Q: What does RPBE at r2SCAN's lattice give for Si at the P position (SiP) in zincblende indium monophosphide (charge -1, Td symmetry)?
A: The Si–In separation averaged over 4 neighbours of the defect's silicon atom (64-site supercell, single-k-point sampling) is 2.530 Å.